Calculated properties

With DFT-PBEsol, we obtain for Ta4IrZn3 (Pmmm) a density of 14.88 g/cm³, a mean distance to the nearest neighbour of 2.786 Å, a lattice constant a of 3.950 Å, a lattice constant b of 3.951 Å, a lattice constant c of 7.952 Å and a mean distance from the Ta site to its first shell of neighbours of 2.934 Å.

With hybrid DFT (HSE06), we obtain for Zn3Cd3S4Se2 (C2/m) a density of 5.755 g/cm³, a mean distance to the nearest neighbour of 2.539 Å, a lattice constant a of 17.05 Å, a lattice constant b of 3.703 Å, a lattice constant c of 7.643 Å and a β of the conventional cell of 101.4 °.

With hybrid DFT (HSE06), we obtain for Sc2MgSe4 (I-4) a density of 3.418 g/cm³, a mean distance to the nearest neighbour of 2.571 Å, a lattice constant a of 5.930 Å, a lattice constant c of 11.88 Å and a mean distance from the Sc site to its 4 nearest neighbours of 2.570 Å.

Calculations on C14H18Ag2Cl4As2 (C2/m) with r2SCAN+D3(BJ) yield a density of 2.392 g/cm³, a mean distance to the nearest neighbour of 1.373 Å, a lattice constant a of 20.38 Å, a lattice constant b of 5.536 Å, a lattice constant c of 8.736 Å and a β of the conventional cell of 102.2 °.

Calculations on TiZnCu2S4 (Pmn21) with hybrid DFT (HSE06) yield a density of 3.981 g/cm³, a mean distance to the nearest neighbour of 2.292 Å, a lattice constant a of 7.560 Å, a lattice constant b of 6.512 Å, a lattice constant c of 6.246 Å and a mean distance from the Ti site to its 4 nearest neighbours of 2.275 Å.

Calculations on AgBSi4N4 (P-43m) with DFT-PBEsol yield a density of 1.711 g/cm³, a mean distance to the nearest neighbour of 1.666 Å, a lattice constant a of 6.532 Å and a mean distance from the Si site to its first shell of neighbours of 1.572 Å.

Calculations on PtZrHfS6 (Cm) with r2SCAN+rVV10 yield a density of 5.672 g/cm³, a mean distance to the nearest neighbour of 2.465 Å, a lattice constant a of 13.44 Å, a lattice constant b of 3.613 Å, a lattice constant c of 8.252 Å and a β of the conventional cell of 106.2 °.

With DFT (r2SCAN), we obtain for RhSc2Lu4O12 (P1) a density of 7.767 g/cm³, a mean distance to the nearest neighbour of 2.033 Å, a lattice constant a of 6.177 Å, a lattice constant b of 6.228 Å, a lattice constant c of 6.274 Å and a mean distance from the Rh site to its 6 nearest neighbours of 1.940 Å.

With DFT-PBEsol, we obtain for Al2Co5V (R-3m) (remark: doubtful) a density of 7.412 g/cm³, a mean distance to the nearest neighbour of 2.423 Å, a lattice constant a of 3.985 Å, a lattice constant c of 19.52 Å and a mean distance from the Co site to its 8 nearest neighbours of 2.444 Å.

Calculations on Mn3V3Sb2 (R32) with DFT (r2SCAN) (remark: doubtful: a missing or small moment may come from starting with too little spin, or none) yield a density of 8.508 g/cm³, a mean distance to the nearest neighbour of 2.453 Å, a lattice constant a of 6.766 Å, a lattice constant c of 8.287 Å and a mean distance from the Mn site to its 14 nearest neighbours of 2.788 Å.

With DFT (r2SCAN), we obtain for PbMoF6 (I4/m) a density of 4.274 g/cm³, a mean distance to the nearest neighbour of 2.021 Å, a lattice constant a of 6.059 Å, a lattice constant c of 8.829 Å and a shortest distance from Pb to another atom of 2.440 Å.

Calculations on AlCsTe2 (C2/c) with hybrid DFT (HSE06) yield a density of 4.019 g/cm³, a mean distance to the nearest neighbour of 2.978 Å, a lattice constant a of 8.455 Å, a lattice constant b of 13.46 Å, a lattice constant c of 6.576 Å and a β of the conventional cell of 113.5 °.